DFT results

According to a mean-field microkinetic model on r2SCAN+rVV10//rev-vdW-DF2 (worse than guessing on published processes), thermal ALD of Rh on Rh(111) from Rh(EtCp)(chd), then O2 (doses: 10 Pa for 2 s then 100 Pa for 10 s, with 5 s purges, chd: 1,3-cyclohexadiene) (remark: this model missed its lab check; the model has no sink for the precursor's carbon, so any that stays limits growth; the slab's lower magnetic state isn't used; self-limited growth, with solid C favoured) has a net areal density of Rh atoms added per cycle at 200 °C of 1.9 atoms/nm². According to LAK on r2SCAN geometries, an O atom (bonded to 3 In and 1 Zn; 3.32 Å from the defect) at interstitial H (charge -1; as H on metal; nearest metals In at 1.7 Å, Zn at 2.7 Å, In at 2.7 Å, Zn at 3.9 Å and Ga at 3.9 Å) in InGaZnO₄ in a low-density amorphous state at 5.53 g/cm³ (remark: such values missed their lab check; a learned potential made the glass; usually not the lowest form at this charge; includes a lasting rearrangement of the glass) has a C_Q(¹⁷O) of 1.59 MHz. According to scalar-relativistic LDA, an isolated Ne⁰–W⁰ atom pair (pair energy minus the sum of the isolated-atom energies, lowest state found) (remark: not checked against measurements) has an interaction energy ΔE_int at 0.6 Å of 582.4 eV and an interaction energy ΔE_int at 0.7 Å of 326.8 eV. According to r2SCAN+rVV10, antipolar orthorhombic (Pbca) ZrO2 with Gd on 6.25% of the cation sites and compensating vacancies on 1.56% of the O sites (clamped to the polar phase's (001) plane at -3% biaxial strain, in its own lowest orientation, one quasi-random Zr30Gd2O63 cell) (remark: not checked against measurements) has a ΔE relative to the polar Pca2_1 film of -80.6 meV per formula unit. According to r2SCAN + T-matrix and Boltzmann transport, an As substitutional on In in indium nitride InN (q = +2, defect density 1×10²⁰ cm⁻³, RTA at 300 K, without phonon-carrier scattering) (remark: this method missed its lab check on dopants that give free carriers; the defect's scattering is probably a little low) has a phonon frequency at 50% thermal conductivity accumulation of 1.6 THz and a MFP below which phonons contribute 50% of the lattice thermal conductivity of 440 nm. According to HSE06-D3(BJ)//r2SCAN+rVV10, the reaction O-H* + SiHCl3 → O-SiCl3* + H2 on non-crystalline SiO₂ with 4.1 surface OH groups per square nanometer (supercell area of 1.45 nm²) (remark: r2SCAN+rVV10 missed its lab check on barriers; one patch of a glass that a learned potential made; the slab has a lower form) has a barrier height measured from the adsorbed state of 1.34 eV and an E_TS relative to the separated reactants of 0.56 eV. At the vdW-DF2 level, Al(acac)3/Cu(111) (bare surface) (molecular adsorption, coverage 0.67 nm⁻²) (remark: the same calculation in r2SCAN+rVV10 missed its lab check) shows an electronic adsorption energy ΔE_ads, exothermic negative of -0.53 eV. According to r2SCAN+rVV10, the reaction OctSH → C8H17S* + H* (by C-H scission; OctSH = 1-octanethiol) on bare W(110) surface (supercell area of 1.48 nm²) (remark: this method missed its lab check on barriers; crowded by its periodic images) has a barrier height measured from the adsorbed state of 0.83 eV and an E_TS relative to the separated reactants of -1.77 eV. At the optB88-vdW//rev-vdW-DF2 level, the Cl-transfer step from adsorbed MoCl₄ to the Mo(321) surface, MoCl₄* → MoCl₃* + Cl* (remark: the same calculation in rev-vdW-DF2 missed its lab check; it probably has a faster way to split; a reactant or product has no intact minimum; further bonds break past the saddle) shows a reaction barrier measured from the adsorbed reactant of 0.07 eV and a TS energy vs. gas-phase reactant of -5.82 eV. According to rev-vdW-DF2, a parallel bilayer of InSe midway between AbbA BccB and AbbA CaaC stacking (at +2% biaxial strain, sites lettered from the bottom, anions in capitals) (remark: not checked against measurements; sensitive to the choice of valence shells) has a total energy relative to the AbbA BccB-stacked bilayer of 22.72 meV per unit cell and a distance from the top atomic plane of the lower layer to the bottom atomic plane of the upper layer of 3.122 Å. At the DFT (r2SCAN) level, a Zn atom (bonded to 4 O; 3.79 Å from the defect) at an O vacancy holding one H (charge -1; as H on metal; the missing O was bonded to 1 In, 1 Ga and 1 Zn; nearest metals Zn at 1.8 Å, In at 2.3 Å, Ga at 2.8 Å, Zn at 3.2 Å and Ga at 3.5 Å) in amorphous mixed oxide of indium, gallium and zinc in the atomic proportions 1:3:2 (remark: not checked against measurements; a learned potential made the glass; metals trap two of the electrons, and in HSE06 such forms are almost never as stable as charge +1; includes a lasting rearrangement of the glass; without the cell's charged background, about 0.2 eV higher per unit of positive charge; with the core hole its sign may differ) shows an initial-state contribution to the Zn 1s binding energy shift from the average over Zn atoms in the defect-free film of 0.23 eV and an initial-state Zn 1s core-level binding energy shift relative to the same atom in the defect-free structure of -0.09 eV. At the scalar-relativistic CCSD(T) level, an isolated Sn⁰–Re⁰ atom pair (lowest state identified, atoms colliding head-on, vs. initial relative kinetic energy) (remark: not checked against measurements; lacks spin-orbit coupling, which matters here) shows a distance of closest approach r_0 at E = 1 eV of 2.052 Å, a distance of closest approach r_0 at E = 3 eV of 1.957 Å, a distance of closest approach r_0 at E = 10 eV of 1.776 Å, a distance of closest approach r_0 at E = 30 eV of 1.544 Å and a distance of closest approach r_0 at E = 100 eV of 1.252 Å. At the PBEsol + transition-state theory with r2SCAN vibrations level, the Hf vacancy on Si-terminated C49 HfSi2(021) (unreconstructed) (remark: the same calculation in r2SCAN missed its lab check on pure metals' adatoms; its lowest form is Si vacancy plus Hf vacancy plus Si adatom; a lower path may exist; a lower form of the defect may exist; another, rearranged cut of this plane is lower; this ideal face wouldn't be stable in equilibrium) shows a log10 of the in-plane defect diffusivity perpendicular to [100] in cm²/s at 300 °C of -31.1, a lg(δD) for surface mass transport, δD in cm³/s, T = 100 °C, across [100], stoichiometric crystal of -69.9, a lg(δD) for surface mass transport, δD in cm³/s, T = 300 °C, across [100], stoichiometric crystal of -48.1 and a lg(δD) for surface mass transport, δD in cm³/s, T = 400 °C, across [100], stoichiometric crystal of -42.1. According to r2SCAN-D4//ωB97X-D3(BJ), gaseous RuOCl2 (name: dichlorooxoruthenium) (remark: not checked against measurements) has an anion vertical electron detachment energy (VEDE) of 2.88 eV. According to optB86b-vdW, AbC CbA-stacked bilayer HfS₂ with antiparallel layer orientation (biaxially strained by -2%, stacking written from the bottom layer up, anion sites capitalized) (remark: not checked against measurements; sensitive to the choice of valence shells) has a ΔE vs. AbC AcB stacking of 58.90 meV per unit cell and a distance from the top atomic plane of the lower layer to the bottom atomic plane of the upper layer of 3.470 Å. At the transition-state theory on RPBE//r2SCAN+rVV10 level, the etch step CHF3(g) → CHF2 (on 1 Mg and 1 O) + F (on 1 Mg) (CHF3 breaking its C-F bond) on clean (100) facet of MgO (in-plane cell area of 1.41 nm²) (remark: not checked against measurements) shows a log10 of the elementary-step rate per free surface site in s⁻¹ from the gas at p = 1 Torr and T = 25 °C of -44.2, a log10 of the elementary-step rate per free surface site in s⁻¹ from the gas at p = 1 Torr and T = 250 °C of -24.4 and a log10 of the elementary-step rate per free surface site in s⁻¹ from the gas at p = 1 Torr and T = 600 °C of -13.6. At the rev-vdW-DF2 level, Ru(CH₃CH) on the (0001) surface of ruthenium shows a net Bader charge of the adsorbate of -0.14 e, a work function change upon adsorption at one adsorbate per 1.02 nm² of -0.69 eV and a top harmonic vibrational frequency of the adsorbed species of 2931 cm^-1. According to ωB97X-D3(BJ), gaseous S2Cl2⁻ (doublet, anion of: disulfur dichloride) has a r_min(S–Cl bond) of 2.126 Å, a largest sulfur–chlorine bond length of 2.699 Å and a S-S internuclear distance of 1.927 Å. At the PBE0-D3(BJ)//ωB97X-D3(BJ) level, the gas-phase dissociation Ga(NMe2) → Ga + NMe2 (remark: not checked against measurements) shows a ΔE_diss(0 K) of 3.00 eV. At the HSE06 on r2SCAN+rVV10 geometries level, gallium-doped wurtzite AlN (83.3% of cation sites) (σ = 0, Ga₄₀Al₈N₄₈ SQS (one configuration), homogeneous P reversal, wurtzite → h-BN-like → inverted wurtzite) (remark: not checked against measurements) shows a barrier height for polarization switching of 462.9 meV per formula unit. At the r2SCAN+rVV10 level, the reaction Si-Si + H2 → Si-H + H-Si of one molecule with one Si-Si bond in Si₄₀C₄₄H₆₀ model of a-SiC:H at 42 at% H (at one 2.4 Å bond picked as typical, with the attacked Si bonded to 3 C and 1 Si, and the leaving Si to 1 H, 1 C and 2 Si at angles of 106°, 107° and 115° to the bond, in the product) (remark: the glass is a bond-switching model) shows a distance d between the Si at the site of attack and the leaving Si of 3.34 Å, an interatomic distance from the attacked Si center to the attacking H of the reacting molecule of 1.49 Å, an interatomic distance between the reacting molecule's attacking H and the migrating H of 2.07 Å and an interatomic distance between the departing Si and the migrating H of 1.48 Å. According to DFT (r2SCAN), an O atom (bonded to 1 In, 1 Ga and 1 Zn; 3.68 Å from the defect) at an O vacancy (charge 0; the missing O was bonded to 1 In and 2 Ga; nearest metals In at 1.6 Å, Ga at 1.7 Å, Ga at 2.1 Å, Ga at 3.5 Å and Ga at 3.7 Å) in amorphous mixed oxide of indium, gallium and zinc in the atomic proportions 1:2:1 (remark: not checked against measurements; a learned potential made the glass; with the core hole its sign may differ) has an initial-state contribution to the O 1s binding energy shift from the average over O atoms in the defect-free film of -0.10 eV and an initial-state O 1s core-level binding energy shift relative to the same atom in the defect-free structure of -0.04 eV. At the HSE06 on r2SCAN geometries level, an extra Al atom in amorphous SiBCN with 8% H (charge +1, mean over cells) (remark: not checked against measurements; the glass is a bond-switching model; the guest binds to a flaw of the glass in some cells; a lower path may be missing) shows a migration barrier over 10 Å from the lowest-energy site of 5.05 eV. According to RPBE//rev-vdW-DF2, the reaction CH3O* → HCHO* + H* on Mo/N-terminated β-Mo2N(001) (remark: not checked against measurements) has a surface reaction energy ΔE, each adsorbate in its own cell of 0.05 eV. According to ωB97M(2)//PBE0-D3(BJ), the gas-phase reaction Hf(OMe)3(SH) → Hf(OMe)3 + SH (remark: not checked against measurements) has a bond dissociation enthalpy at 298 K of 399.0 kJ mol⁻¹. At the DFT (r2SCAN) level, interstitial H segregated to the CoAl(110)/3C-SiC(111) interface with Si termination of the SiC (areal solute density 1/0.90 nm⁻², commensurate 8:11 surface cells, θ = 12.4°, ε(SiC) = 3.1%, -3.3%) (remark: not checked against measurements; an idealized interface, with no sites tried inside the SiC; the host has moments that may be an artifact; may not be fully relaxed; the interface was relaxed in a higher electronic state) shows an energy to move a solute from an interstitial site in bulk CoAl to the CoAl fracture surface (negative if bound) of -1.58 eV. According to ωB97X-D3(BJ), gaseous AsHBr⁺ (singlet, cation of: bromohydridoarsenic) has a harmonic wave number ν̃ of vibration 1 of 3 in order of increasing energy of 393 cm^-1, a harmonic wave number ν̃ of vibration 2 of 3 in order of increasing energy of 810 cm^-1 and a harmonic wave number ν̃ of vibration 3 of 3 in order of increasing energy of 2253 cm^-1. According to DFT-PBEsol, amorphous W65P35 (melt-quenched) (remark: a learned potential made the glass) has a typical P–P NN distance of 2.83 Å, a P-to-closest-W separation (typ.) of 2.39 Å and a typical W–W NN distance of 2.67 Å. At the r2SCAN (VASP) level, N interstitial at the (111) coherent twin boundary in Al (Fm3̄m) (referenced to its energetically preferred bulk position) (remark: not checked against measurements) shows a relative energy of the site adjacent to 4 aluminum atoms at a distance of 0.4 Å from the middle of the fault of -0.007 eV, a relative energy of the site adjacent to 4 aluminum atoms at a distance of 1.7 Å from the middle of the fault of -0.017 eV, a relative energy of the site adjacent to 4 aluminum atoms at a distance of 2.9 Å from the middle of the fault of 0.036 eV, a relative energy of the site adjacent to 4 aluminum atoms at a distance of 4.1 Å from the middle of the fault of 0.042 eV and a relative energy of the site adjacent to 6 aluminum atoms at a distance of 8.1 Å from the middle of the fault of 0.823 eV. At the r2SCAN+rVV10 level, Au2 cluster adsorbed on clean AlN(101̄0) (lowest-energy isomer identified, without surface reaction) (remark: this method missed its lab check) shows an energy released per atom when isolated adatoms aggregate into the cluster (positive if exothermic) of 0.61 eV, a single-atom removal energy, referenced to an isolated adatom on the surface of 1.22 eV, a ΔE per atom relative to bulk metal of 0.78 eV and a cluster binding energy per atom with respect to atoms in vacuum (> 0 if bound) of 3.04 eV. At the HSE06 on r2SCAN geometries level, GaAs (F-43m) at a substitutional Sn doping level of 6.9×10²⁰ cm⁻³ (Ga-site dopant fraction x = 3.12%) (periodic dopants in the neutral charge state, lattice vectors of the r2SCAN-relaxed undoped host, spin-orbit effects omitted) (remark: not checked against measurements) shows an E_F − E_C (rigid-band approximation, undoped host at the same electron concentration) of 0.740 eV and a rigid-band density of states at the Fermi level of the undoped host at the same electron concentration of 4.4e+21 per eV per cm³. At the hybrid DFT (HSE06) level, the Mg-C pair (Mg_Ga–C_O) in monoclinic Ga₂O₃ (energetically preferred configuration in each charge state) (remark: the pair may not be bound; not checked against measurements) shows an Ω_rel for q = -1 with E_F at the valence-band maximum of 8.9 Å³, a relaxation volume in charge state -1 with the Fermi level at the conduction band minimum of 1.5 Å³, a rate of change of the formation energy with equibiaxial tensile strain in (001), charge -1, Fermi level at the top of the valence band of -308 meV/% and a formation energy change per unit tensile strain under [100] uniaxial stress, q = -1, E_F at the valence band maximum of -136 meV/%.